Computed values

| crystal | symmetry | theory | result |
|---|---|---|---|
| AuAgY | Cmcm, No. 63 | r²SCAN | number of 4d electrons per yttrium atom in filled states 2.3; yttrium 4d band centre (filled states only, Fermi level at zero) -2.64 eV; number of 4d electrons per silver atom in filled states 9.8; silver 4d band centre (filled states only, Fermi level at zero) -5.16 eV; number of 5d electrons per gold atom in filled states 9.6; gold 5d band centre (filled states only, Fermi level at zero) -4.95 eV |
| Ba3As4P | Pnma | r2SCAN+rVV10 | number of 5p electrons per barium atom in filled states 6.0; barium 5p band centre (filled states only, Fermi level at zero) -13.81 eV; number of 4s electrons per arsenic atom in filled states 1.8; arsenic 4s band centre (filled states only, Fermi level at zero) -10.50 eV; number of 4p electrons per arsenic atom in filled states 4.2; arsenic 4p band centre (filled states only, Fermi level at zero) -2.50 eV |
| SrCaGa4O8 | Imm2 | r²SCAN | number of 4s electrons per gallium atom in filled states 0.5; normalized first moment of the occupied Ga 4s projected density of states about the VBM -4.98 eV; number of 4p electrons per gallium atom in filled states 0.8; normalized first moment of the occupied Ga 4p projected density of states about the VBM -2.90 eV; number of 2p electrons per oxygen atom in filled states 5.1; normalized first moment of the occupied O 2p projected density of states about the VBM -1.64 eV |
| Nb6ScKCl18 | R3, No. 146 | r²SCAN | number of 3p electrons per potassium atom in filled states 6.0; normalized first moment of the occupied K 3p projected density of states about the VBM -14.41 eV; number of 3d electrons per scandium atom in filled states 1.4; number of 4d electrons per niobium atom in filled states 3.8; normalized first moment of the occupied Nb 4d projected density of states about the VBM -3.19 eV; number of 3p electrons per chlorine atom in filled states 5.4 |